{"formula": "monoclinic Na2AuCoO4", "sg": "Pm", "case": "+1% isotropic strain within the (100) plane", "xc": "HSE06 hybrid DFT", "net magnetic moment [μB per atom]": 0.0}
{"formula": "Fe2Pt2PdNi2", "sg": "C2/m", "xc": "BEEF-vdW", "net magnetic moment [μB per atom]": 1.2}
{"formula": "tetragonal U3Si2C2", "sg": "I4/mmm", "xc": "r2SCAN meta-GGA", "net magnetic moment [μB per atom]": 0.8}
{"formula": "rhombohedral TiAlBr6", "sg": "R-3", "xc": "rVV10", "net magnetic moment [μB per atom]": 0.1}
{"formula": "zircon-type uranium orthosilicate", "xc": "PBEsol+U", "net magnetic moment [μB per atom]": 0.3}
{"formula": "monoclinic K4Co7O16", "sg": "P21", "xc": "HSE06 hybrid DFT", "remark": "doubtful: the cell isn't fully relaxed", "net magnetic moment [μB per atom]": 0.4}
{"formula": "orthorhombic Hf2ZrVN4", "sg": "Pmmm", "xc": "DFT (PBEsol)", "net magnetic moment [μB per atom]": 0.1}
{"formula": "monoclinic Mn2Pd8Ga", "sg": "C2/m", "xc": "r2SCAN meta-GGA", "remark": "not the ground state", "net magnetic moment [μB per atom]": 0.9}
{"formula": "tetragonal chromium mononitride", "sg": "I4/mmm", "xc": "DFT-LDA", "net magnetic moment [μB per atom]": 0.0}
{"formula": "orthorhombic Fe3PtPd2Ni2", "sg": "Amm2", "case": "-0.5% isotropic strain within the (010) plane", "xc": "DFT (PBEsol)", "net magnetic moment [μB per atom]": 1.3}
{"formula": "Fe2Pd8Ni", "sg": "C2/m", "xc": "r2SCAN meta-GGA", "net magnetic moment [μB per atom]": 0.9}
{"formula": "NpSe", "sg": "Pm-3m", "xc": "PBEsol+D3(BJ)", "net magnetic moment [μB per atom]": 2.3}